DFT results

With r²SCAN, we obtain for the (001) surface plane of Ta2ReSeS5 [Cm, #8] an Ead of H using r²SCAN of 0.15 eV, an Ead of Cl using r²SCAN of 0.86 eV and a hydrogen adsorption energy minus chlorine adsorption energy with the r2SCAN meta-GGA functional of -0.71 eV.